With DFT (r2SCAN), we obtain for Ag3(PO4)2 (space group P2_1/c) an elastic constant (C46) of -2.0 GPa. Calculations on SrRh6Ge3Si (space group P-6m2) with DFT (r2SCAN) yield an elastic constant (C11) of 289 GPa, an elastic constant (C12) of 117 GPa, an elastic constant (C13) of 144 GPa, an elastic constant (C33) of 266 GPa and an elastic constant (C44) of 102 GPa. With DFT (r2SCAN), we obtain for Al10Si2O19 (space group Pm) an elastic constant (C46) of 1.2 GPa. With DFT (r2SCAN), we obtain for L12 Pt3Sn an elastic constant (C11) of 287 GPa, an elastic constant (C12) of 189 GPa and an elastic constant (C44) of 76.9 GPa. Calculations on Ta5Sb4 (space group I4/m) with DFT (r2SCAN) yield an elastic constant (C11) of 157 GPa, an elastic constant (C12) of 115 GPa, an elastic constant (C13) of 71.1 GPa, an elastic constant (C33) of 175 GPa, an elastic constant (C44) of 86.7 GPa and an elastic constant (C66) of 84.2 GPa. With DFT (r2SCAN), we obtain for Nd4Cu2O7 (space group C2/m) an elastic constant (C44) of 72.6 GPa, an elastic constant (C55) of 45.2 GPa, an elastic constant (C66) of 37.9 GPa, an elastic constant (C15) of 9.2 GPa, an elastic constant (C25) of -18.5 GPa and an elastic constant (C35) of -30.0 GPa. Calculations on ScMgPt2Ga4 (space group Amm2) with DFT (r2SCAN) yield an elastic constant (C44) of 34.9 GPa, an elastic constant (C55) of 58.3 GPa and an elastic constant (C66) of 69.8 GPa. Calculations on La2MgGeN (space group P4/mmm) with DFT (r2SCAN) yield an elastic constant (C11) of 162 GPa, an elastic constant (C12) of 38.7 GPa, an elastic constant (C13) of 47.7 GPa, an elastic constant (C33) of 122 GPa, an elastic constant (C44) of 59.6 GPa and an elastic constant (C66) of 31.1 GPa. Calculations on Sr2Pt3O8 (space group C2/m) with DFT (r2SCAN) yield an elastic constant (C11) of 160 GPa, an elastic constant (C12) of 79.9 GPa, an elastic constant (C13) of 93.3 GPa, an elastic constant (C22) of 219 GPa, an elastic constant (C23) of 108 GPa and an elastic constant (C33) of 206 GPa. With DFT (r2SCAN), we obtain for O3-NaRhO2 (space group R-3m) an elastic constant (C11) of 298 GPa, an elastic constant (C12) of 94.8 GPa, an elastic constant (C13) of 77.5 GPa, an elastic constant (C33) of 170 GPa, an elastic constant (C44) of 65.0 GPa and an elastic constant (C14) of 22.3 GPa. Calculations on La2Au4ZnGe3 (space group P-4m2) with DFT (r2SCAN) yield an elastic constant (C11) of 158 GPa, an elastic constant (C12) of 54.7 GPa, an elastic constant (C13) of 87.7 GPa, an elastic constant (C33) of 138 GPa, an elastic constant (C44) of 46.2 GPa and an elastic constant (C66) of 30.7 GPa. With DFT (r2SCAN), we obtain for Gd2Si2O7 (space group C2/m) an elastic constant (C46) of 31.0 GPa. Calculations on Fe8Co2Ge (space group C2/m) with DFT (r2SCAN) yield an elastic constant (C46) of 5.9 GPa. Calculations on AgNi2TeO6 (space group P1) with r²SCAN+U yield an elastic constant (C45) of 0.1 GPa, an elastic constant (C46) of 4.2 GPa and an elastic constant (C56) of -7.3 GPa. With DFT (r2SCAN), we obtain for CuIn2SeS3 (space group P1) an elastic constant (C24) of -0.2 GPa, an elastic constant (C25) of -1.4 GPa, an elastic constant (C26) of 2.2 GPa, an elastic constant (C34) of -1.6 GPa, an elastic constant (C35) of -0.3 GPa and an elastic constant (C36) of 0.6 GPa. Calculations on Sc3NiGe3 (space group C2/m) with DFT (r2SCAN) yield an elastic constant (C11) of 198 GPa, an elastic constant (C12) of 66.4 GPa, an elastic constant (C13) of 53.8 GPa, an elastic constant (C22) of 193 GPa, an elastic constant (C23) of 76.1 GPa and an elastic constant (C33) of 193 GPa. With r²SCAN+rVV10, we obtain for C14H8N2O2 (space group P2_1/c) an elastic constant (C46) of 3.2 GPa. With r²SCAN+rVV10, we obtain for C4H8ClCuOS (space group P2_1/c) an elastic constant (C11) of 22.2 GPa, an elastic constant (C12) of 13.6 GPa, an elastic constant (C13) of 9.1 GPa, an elastic constant (C22) of 34.2 GPa, an elastic constant (C23) of 12.4 GPa and an elastic constant (C33) of 34.2 GPa. With DFT (r2SCAN), we obtain for Sr2Mg2GeSi (space group P4mm) an elastic constant (C11) of 99.3 GPa, an elastic constant (C12) of 11.4 GPa, an elastic constant (C13) of 27.8 GPa, an elastic constant (C33) of 70.2 GPa, an elastic constant (C44) of 34.0 GPa and an elastic constant (C66) of 38.2 GPa. Calculations on Au2(Se2O5)(SeO3)2 (space group C2/c) with DFT (r2SCAN) yield an elastic constant (C11) of 110 GPa, an elastic constant (C12) of 34.1 GPa, an elastic constant (C13) of 2.6 GPa, an elastic constant (C22) of 40.3 GPa, an elastic constant (C23) of 11.0 GPa and an elastic constant (C33) of 34.3 GPa. Calculations on Bi2MgTiO6 (space group R3) with DFT (r2SCAN) yield an elastic constant (C11) of 215 GPa, an elastic constant (C12) of 110 GPa, an elastic constant (C13) of 36.2 GPa, an elastic constant (C33) of 145 GPa, an elastic constant (C44) of 40.6 GPa and an elastic constant (C14) of 26.0 GPa. With DFT (r2SCAN), we obtain for La3PdAg (space group P-1) an elastic constant (C11) of 52.8 GPa, an elastic constant (C12) of 29.8 GPa, an elastic constant (C13) of 42.1 GPa, an elastic constant (C22) of 52.7 GPa, an elastic constant (C23) of 38.7 GPa and an elastic constant (C33) of 73.7 GPa. With DFT (r2SCAN), we obtain for Ta14AuS2 (space group R-3) an elastic constant (C11) of 323 GPa, an elastic constant (C12) of 140 GPa, an elastic constant (C13) of 165 GPa, an elastic constant (C33) of 350 GPa, an elastic constant (C44) of 111 GPa and an elastic constant (C14) of 8.7 GPa. Calculations on Ti2Pt2GeSi (space group Pm) with DFT (r2SCAN) yield an elastic constant (C44) of 79.2 GPa, an elastic constant (C55) of 63.8 GPa, an elastic constant (C66) of 63.9 GPa, an elastic constant (C15) of -0.1 GPa, an elastic constant (C25) of 21.5 GPa and an elastic constant (C35) of -21.4 GPa. With DFT (r2SCAN), we obtain for MgRuIrSn (space group F-43m) an elastic constant (C11) of 309 GPa, an elastic constant (C12) of 128 GPa and an elastic constant (C44) of 116 GPa. Calculations on Sr2CoPtN (space group P4/mmm) with DFT (r2SCAN) yield an elastic constant (C11) of 136 GPa, an elastic constant (C12) of 37.6 GPa, an elastic constant (C13) of 31.6 GPa, an elastic constant (C33) of 245 GPa, an elastic constant (C44) of 24.3 GPa and an elastic constant (C66) of 38.8 GPa. Calculations on C14H26AuF6N10Ni2O4P (space group P-1) with r²SCAN+rVV10 yield an elastic constant (C45) of 3.4 GPa, an elastic constant (C46) of -0.8 GPa and an elastic constant (C56) of -0.7 GPa. With DFT (r2SCAN), we obtain for EuRhSi3 (space group I4mm) an elastic constant (C11) of 181 GPa, an elastic constant (C12) of 68.6 GPa, an elastic constant (C13) of 80.3 GPa, an elastic constant (C33) of 209 GPa, an elastic constant (C44) of 65.6 GPa and an elastic constant (C66) of 54.4 GPa. Calculations on C2H6NI2 (space group P-1) with r²SCAN+rVV10 yield an elastic constant (C11) of 33.2 GPa, an elastic constant (C12) of 13.4 GPa, an elastic constant (C13) of 9.8 GPa, an elastic constant (C22) of 24.4 GPa, an elastic constant (C23) of 6.7 GPa and an elastic constant (C33) of 19.4 GPa. Calculations on CuCrO2 (space group C2/m) with r²SCAN+U yield an elastic constant (C11) of 230 GPa, an elastic constant (C12) of 77.5 GPa, an elastic constant (C13) of 139 GPa, an elastic constant (C22) of 265 GPa, an elastic constant (C23) of 130 GPa and an elastic constant (C33) of 495 GPa. Calculations on Sc4Ni2Ru (space group R-3m) with DFT (r2SCAN) yield an elastic constant (C11) of 161 GPa, an elastic constant (C12) of 64.7 GPa, an elastic constant (C13) of 72.7 GPa, an elastic constant (C33) of 132 GPa, an elastic constant (C44) of 60.6 GPa and an elastic constant (C14) of 22.5 GPa. Calculations on stannite CuZn2InS4 (space group I-42m) with DFT (r2SCAN) yield an elastic constant (C11) of 101 GPa, an elastic constant (C12) of 63.4 GPa, an elastic constant (C13) of 64.1 GPa, an elastic constant (C33) of 102 GPa, an elastic constant (C44) of 45.2 GPa and an elastic constant (C66) of 43.0 GPa.